| Crystal | Space group | Functional | avg. distance from Sc to its 14 NNs [Å] | avg. distance from Ti to its 14 NNs [Å] |
|---|---|---|---|---|
| Sc7TiMo2Al6 | C2, monoclinic | PBEsol | 3.069 | 3.006 |